Simulation summary

At the hybrid DFT (HSE06) level, an O vacancy with added N near the interface of orthorhombic Hf0.5Zr0.5O2(100) on amorphous SiO2 (0.7 Å from interface 1, on the orthorhombic Hf0.5Zr0.5O2 side) (remark: one site in one model; a metastable level; this method missed its lab check) shows a trap energy above the o-Hf0.5Zr0.5O2 valence band maximum, 0/-1 transition of 2.82 eV.